Simulation summary

## Ca2Cu3Ge (P63/mmc)
DFT (PBEsol) results
mean atomic volume: 17.0 A^3/atom